First-principles data

crystal & system & method & remark & shortest F-Ir distance from the solute [Å] & shortest F-N distance from the solute [Å] & Bader charge of the F solute [e] & Voronoi volume of the F solute [Å³] \\
\hline
F at the Ir/TaN coincidence phase boundary, (111) plane of Ir against the N-terminated (0001) plane of WC-type TaN & most stable site, one solute atom per 1.02 nm², matched at 16:13 surface cells, rotated by 13.9°, TaN strained by 2.7% and 2.7% & r2SCAN meta-GGA & an idealized interface, with no sites tried inside the TaN & 1.95 & 2.26 & -0.62 & 19.7 \\